First-principles data

Calculations on Br2 Ca1 Hg1 (No. 166) with GLLB-SC yield a harmonic mean of the directional hole effective masses of 2.006 m₀.
Calculations on Be1 Ca1 H1 Sb1 (No. 156) with AM05 yield a harmonic mean of the directional hole effective masses of 0.535 m₀.